DFT results

Pd₃Ni₂MnGe₃ [Amm2] by SevenNet-0 (machine-learned potential) => elastic Debye temperature θD 208.6 K
AlCuAg [P3m1] by PBEsol => elastic Debye temperature θD 312.9 K
Pb₄Se₃S [Pm3̄m] by MACE-MPA-0 (machine-learned potential) => elastic Debye temperature θD 182.7 K
ZnMgSiO₄ [Imma] by PBE => elastic Debye temperature θD 708.8 K
WPN [P3m1] by r²SCAN => elastic Debye temperature θD 556.2 K
K3RbNa4Te4 [P-43m] by PBEsol => elastic Debye temperature θD 136.3 K
Al₄GaSc₃N₈ [R3̄m] by PET-OMat-S (machine-learned potential) => elastic Debye temperature θD 874.1 K
MoW2O9 [Cmmm] by r²SCAN => elastic Debye temperature θD 616.4 K
Al2PAs [Pmn21] by PBEsol => elastic Debye temperature θD 443.0 K
Zn₃Be₃Se₃Te₂S [P31m] by MACE-MPA-0 (machine-learned potential) => elastic Debye temperature θD 301.1 K
Sr₂BaSi₆N₂O₁₂ [P3̄] by MACE-MPA-0+D3(BJ) (machine-learned potential) => elastic Debye temperature θD 436.0 K
GaBP₂ [R3m] by LDA => elastic Debye temperature θD 618.3 K